monoclinic hafnium oxide (space group P2_1/c), interstitial hydrogen atom paired with an interstitial fluorine atom, overall spin moment 0 μB when the defect charge is 0, 1 μB when it is -1
functional: HISS
remark: one charge is never the lowest (negative U); the host also self-traps holes; such values missed their lab check
vertical optical emission energy, defect to valence band, charge -1 before capture: 5.25 eV